formula  case  functional  remark  activation barrier from the adsorbed reactant [eV]
the reaction SiCl4* → SiCl3* + Cl* on Si-terminated tetragonal MoSi2(112) precovered with 3.2 CH per nm²  1.24 nm² cell  RPBE//rev-vdW-DF2  the saddle is mainly another motion than the bond's breaking; the reactant is unbound in this method, so this means little  0.58